First-principles data

monoclinic hafnium oxide, C–Sn complex (C_O–Sn_Hf), charge -1, spin 1/2, on the O site with 4 Hf at a mean 2.20 Å, about C1 symmetry, nucleus: Hf with 6 O at 2.06 to 2.27 Å and 1 C at 2.28 Å, 2.28 Å from the atom with the most spin by r2SCAN on HSE06 geometries (remark: this charge is never the stable one) → net spin on the atom (in its Voronoi cell) -0.003 electrons